DFT results

1. ZrRh3Zn2 (P-3m1): HISS D(E) averaged from about 0.4 eV below to about 0.4 eV above EF 0.269 states/eV per atom
2. tetragonal Ba4Sc3O10 (#139): MS-PBEl D(E) averaged from about 0.4 eV below to about 0.4 eV above EF 0.965 states/eV per atom
3. monoclinic TaSnS4 (#11), substitutional antimony impurity at the tantalum site, 1 in 4: rVV10 D(E) averaged from about 0.4 eV below to about 0.4 eV above EF 0.279 states/eV per atom
4. orthorhombic ordered Hf1.5Zr0.5Co (#26): r2SCAN meta-GGA D(E) averaged from about 0.4 eV below to about 0.4 eV above EF 0.686 states/eV per atom
5. C14 TiCr2 (#194), substitutional silicon impurity at the chromium site (6-fold site), 1 in 24: r²SCAN+rVV10 D(E) averaged from about 0.4 eV below to about 0.4 eV above EF 0.727 states/eV per atom
6. B2 YZn (#221), substitutional gallium impurity at the zinc site, 1 in 16: DFT (PBEsol) D(E) averaged from about 0.4 eV below to about 0.4 eV above EF 0.894 states/eV per atom
7. tetragonal TiWPt2Si4 (#123), substitutional vanadium impurity at the titanium site, 1 in 4: r2SCAN meta-GGA D(E) averaged from about 0.4 eV below to about 0.4 eV above EF 0.447 states/eV per atom, DOS spin polarization near EF 3.15 %, net magnetic moment of the simulation cell (spin only) 2.085 μ_B, maximum spin magnetic moment on a single atom 1.557 μ_B
8. 6H-barium ruthenate (#194), substitutional iron impurity at the ruthenium site (site 2 of 2), 1 in 6: TASK D(E) averaged from about 0.4 eV below to about 0.4 eV above EF 0.311 states/eV per atom, DOS spin polarization near EF -10.55 %, net magnetic moment of the simulation cell (spin only) 8.02 μ_B, maximum spin magnetic moment on a single atom 4.015 μ_B
9. orthorhombic La2AuCu4Si3 (#21), substitutional aluminum impurity at the silicon site (5-fold site), 1 in 9: HSE06 hybrid DFT D(E) averaged from about 0.4 eV below to about 0.4 eV above EF 0.336 states/eV per atom
10. hexagonal Pt2Si3 (#194): r²SCAN+SOC D(E) averaged from about 0.4 eV below to about 0.4 eV above EF 0.247 states/eV per atom
11. orthorhombic tantalum monoboride (#63): BEEF-vdW D(E) averaged from about 0.4 eV below to about 0.4 eV above EF 0.212 states/eV per atom
12. tetragonal Zr4ZnGa (#97), neutral zirconium self-interstitial, 24-atom cell: HSE06 hybrid DFT D(E) averaged from about 0.4 eV below to about 0.4 eV above EF 0.638 states/eV per atom
13. orthorhombic Fe5Co5PtNi (#44), neutral nickel on the cobalt site (site 3 of 5), 24-atom cell: r2SCAN meta-GGA D(E) averaged from about 0.4 eV below to about 0.4 eV above EF 0.571 states/eV per atom, DOS spin polarization near EF -55.63 %, net magnetic moment of the simulation cell (spin only) 49.51 μ_B, maximum spin magnetic moment on a single atom 3.240 μ_B
14. Ti5PdSb2 (C2/c), Nb substituting for Ti (6-fold site), 1 in 20: r2SCAN meta-GGA D(E) averaged from about 0.4 eV below to about 0.4 eV above EF 1.075 states/eV per atom
15. cubic MgRuNiAl (#216), neutral aluminum on the nickel site, 32-atom cell: HSE06 hybrid DFT D(E) averaged from about 0.4 eV below to about 0.4 eV above EF 0.213 states/eV per atom
16. trigonal HfTaSi2C4 (#156), substitutional nitrogen impurity at the carbon site (next to 3 Hf and 1 Ta), 25% N: r²SCAN+SOC D(E) averaged from about 0.4 eV below to about 0.4 eV above EF 0.227 states/eV per atom